| formula | space group | theory | surface energy [J/m2] |
|---|---|---|---|
| Ti6ON(11-23) | No. 163 | r2SCAN meta-GGA | 2.22 |